Calculated properties

| Crystal | Space group | Case | Theory | Remark | Result |
|---|---|---|---|---|---|
| α-aluminum oxide | - | Zn_Al, charge +1, spin 1, about C3 symmetry, nucleus: O with 4 Al at 1.87 to 1.99 Å, 2.63 Å from the atom with the most spin, mean of 3 alike | r2SCAN on HSE06 geometries | - | oxygen-17 quadrupole coupling constant (QCC) 1.34 MHz; net spin within the atom's Voronoi cell 0.061 electrons |
| low quartz (silica) | - | H_i–Al_Si pair, charge +1, spin 1/2, about C1 symmetry, nucleus: O with 2 Si at 1.60 to 1.63 Å, 2.54 Å from the atom with the most spin | r2SCAN on HSE06 geometries | HSE06, which gave the structure, may spread the hole too far | oxygen-17 quadrupole coupling constant (QCC) -4.35 MHz; net spin within the atom's Voronoi cell 0.096 electrons |
| ferroelectric orthorhombic hafnia | - | Al_Hf, charge 0, spin 1/2, about C1 symmetry, nucleus: O with 1 Al at 1.97 Å and 2 Hf at 2.36 to 2.44 Å, with the most spin | r2SCAN on HSE06 geometries | a lower, rearranged state exists; the electron may be partly the host's own | oxygen-17 quadrupole coupling constant (QCC) -11.7 MHz; net spin within the atom's Voronoi cell 0.742 electrons |
| zircon-type hafnium silicate | - | V_Si, charge +1, spin 3/2, about Cs symmetry, nucleus: O with 1 O at 1.31 Å and 2 Hf at 2.21 to 2.84 Å, 6.54 Å from the atom with the most spin | DD-PBE0 on HSE06 geometries | this charge is never the stable one; a lower, rearranged state exists; the state is in doubt; the ground state is unsure; the sign means little, as η is near 1 | oxygen-17 quadrupole coupling constant (QCC) -14.0 MHz |
| magnesium oxide | - | H_i–V_Mg pair, charge 0, spin 1/2, about C4v symmetry, nucleus: O with 5 Mg at 2.02 to 2.06 Å, 3.05 Å from the atom with the most spin, mean of 4 alike | r2SCAN on HSE06 geometries | HSE06, which gave the structure, may spread the hole too far | oxygen-17 quadrupole coupling constant (QCC) 0.79 MHz; net spin within the atom's Voronoi cell 0.043 electrons |
| IGZO | P2/m, No. 10 | Ag_Ga, Ga and Zn ordered in rows, charge +1, spin 1/2, about Cs symmetry, nucleus: O with 1 Ga at 1.86 Å, 1 Ag at 2.00 Å and 1 Zn at 2.02 Å, 3.48 Å from the atom with the most spin, mean of 2 alike | r2SCAN on HSE06 geometries | the sign means little, as η is near 1 | oxygen-17 quadrupole coupling constant (QCC) 6.53 MHz |
| tetragonal STO | - | Cu_Ti, charge -2, spin 1/2, about C1 symmetry, nucleus: O with 1 Ti at 1.86 Å, 1 Cu at 1.98 Å and 4 Sr at 2.69 to 2.78 Å, 1.98 Å from the atom with the most spin, mean of 2 alike | r2SCAN on HSE06 geometries | some of the distortion may be the host's own | oxygen-17 quadrupole coupling constant (QCC) -2.55 MHz; net spin within the atom's Voronoi cell 0.078 electrons |
| zinc oxide | - | Zn_i–N_O pair, charge +2, spin 1/2, about C1 symmetry, nucleus: O with 4 Zn at 1.94 to 1.99 Å, 3.18 Å from the atom with the most spin | r2SCAN on HSE06 geometries | - | oxygen-17 quadrupole coupling constant (QCC) -0.77 MHz; net spin within the atom's Voronoi cell 0.054 electrons |
| m-zirconium dioxide | - | H_i–F_O pair, charge +1, spin 1/2, on the O site with 3 Zr at a mean 2.09 Å, about C1 symmetry, nucleus: O with 4 Zr at 2.11 to 2.31 Å, 2.11 Å from the atom with the most spin | r2SCAN on HSE06 geometries | this charge is never the stable one | oxygen-17 quadrupole coupling constant (QCC) 0.41 MHz; net spin within the atom's Voronoi cell 0.077 electrons |
| ordered Hf0.5Zr0.5O2 | Pc, No. 7 | O_i–O_i pair, polar orthorhombic phase, Hf and Zr in alternate (001) planes, charge -1, spin 1/2, about C1 symmetry, nucleus: O with 1 O at 1.43 Å, 1 Hf at 2.09 Å and 2 Zr at 2.14 to 2.82 Å, part of the defect, 2.75 Å from the atom with the most spin | r2SCAN on HSE06 geometries | this charge is never the stable one | oxygen-17 quadrupole coupling constant (QCC) -18.5 MHz; net spin within the atom's Voronoi cell -0.001 electrons |
| beta-Ga2O3 | C2/m | Al on Ga's site next to interstitial O, charge -1, spin 1/2, on the Ga site with 6 O at a mean 2.00 Å, about C1 symmetry, nucleus: O with 2 Ga at 1.99 to 2.00 Å and 2 O at 2.12 to 2.13 Å, part of the defect and with the most spin | r2SCAN on HSE06 geometries | this charge is never the stable one | oxygen-17 quadrupole coupling constant (QCC) -8.97 MHz; net spin within the atom's Voronoi cell 0.655 electrons |
| hexagonal La2O3 | P-3m1 | N on O's site, charge 0, spin 1/2, on the O site with 6 La at a mean 2.73 Å, about D3d symmetry, nucleus: O with 4 La at 2.35 to 2.44 Å, 5.05 Å from the atom with the most spin, mean of 6 alike | r2SCAN on HSE06 geometries | - | oxygen-17 quadrupole coupling constant (QCC) -0.46 MHz; net spin within the atom's Voronoi cell 0.006 electrons |
| argutite (germania) | - | V_O, charge +1, spin 1/2, about C2v symmetry, nucleus: O with 3 Ge at 1.85 to 1.95 Å, 3.35 Å from the atom with the most spin, mean of 4 alike | r2SCAN on HSE06 geometries | this charge is never the stable one | oxygen-17 quadrupole coupling constant (QCC) 7.31 MHz; net spin within the atom's Voronoi cell 0.019 electrons |
| disilicon dinitride oxide | Cmc2_1, No. 36 | V_N–C_N pair, charge -1, spin 1/2, about C1 symmetry, nucleus: O with 2 Si at 1.62 to 1.64 Å, 1.64 Å from the atom with the most spin | r2SCAN on HSE06 geometries | - | oxygen-17 quadrupole coupling constant (QCC) -5.06 MHz; net spin within the atom's Voronoi cell 0.040 electrons |
| cubic yttria | - | V_Y, charge 0, spin 1/2, on the Y site with 6 O at a mean 2.28 Å, about C2 symmetry, nucleus: O with 1 O at 1.32 Å and 2 Y at 2.57 to 2.61 Å, with the most spin, mean of 2 alike | HSE06 | the sign means little, as η is near 1 | oxygen-17 quadrupole coupling constant (QCC) 15.0 MHz; η_Q 0.94 |
| bixbyite indium(III) oxide | - | V_In, charge +1, spin 1, on the In site with 6 O at a mean 2.19 Å, about C1 symmetry, nucleus: O with 3 In at 2.17 to 2.29 Å, with the most spin | r2SCAN on HSE06 geometries | a lower, rearranged state exists; the state is in doubt | oxygen-17 quadrupole coupling constant (QCC) -11.8 MHz; net spin within the atom's Voronoi cell 0.770 electrons |